Calculations on HgIn2Cl2 in P21/m with HSE06 yield a computed energy gap including spin-orbit interaction of 0.00 eV.